CaPtP (I4_1md) | r2SCAN+rVV10 | V/N 19.3 Å³ per atom